DFT-PBEsol predicts that an uncharged 180° domain wall in an NbOI2-type monolayer of NbOClBr (Cl above, Br below) (started between two pairs of chains, two walls per 4 cells) (remark: not checked against measurements; the wall may be at a saddle, and functionals differ widely) has a domain wall energy (negative if stripe domains are favored) of 0.25 meV/Å, a domain wall thickness from the maximum gradient between adjacent rows of 3.9 angstrom and a peak polar displacement between the walls normalised to that of the uniformly polarised layer of 1.